Q: What does PBE+D2 give for the (100) surface of FeB-type TiSi (space group Pnma) (6.5 Å film) (remark: doubtful)?
A: The DOS near EF (about ±0.2 eV) is 0.553 states/eV per atom.

Task: estimate the DFT-PBEsol result for a (110) surface slab of RuNi (about 9 Å thick ({100} on the underlying cubic axes)).
Answer: DOS near EF (about ±0.2 eV) 1.615 states/eV per atom

Q: What does DFT-PBE give for beta-MoNi4(110) surface (4.1 Å film)?
A: The DOS near EF (about ±0.2 eV) is 1.421 states/eV per atom.

Task: estimate the DFT (LDA) result for orthorhombic Ni2GeSi(110) surface (space group Pmm2) (6.9 Å film).
Answer: DOS near EF (about ±0.2 eV) 0.337 states/eV per atom

Q: What does DFT-PBE give for orthorhombic scandium monogermanide(001) surface (space group Cmcm) (11.2 Å film)?
A: The DOS near EF (about ±0.2 eV) is 0.548 states/eV per atom.

Task: estimate the DFT-r2SCAN result for tetragonal CaCo2P2(100) surface (space group I4/mmm) (7.6 Å film).
Answer: DOS near EF (about ±0.2 eV) 0.484 states/eV per atom and maximum site-projected spin moment 0.001 μ_B

Task: estimate the DFT-PBEsol result for EuGe2-type calcium disilicide(11-20) surface (7.8 Å film).
Answer: DOS near EF (about ±0.2 eV) 0.383 states/eV per atom

Task: estimate the DFT-PBEsol result for orthorhombic PtNiSi2(100) surface (space group Pmn2_1) (7.0 Å film).
Answer: DOS near EF (about ±0.2 eV) 0.407 states/eV per atom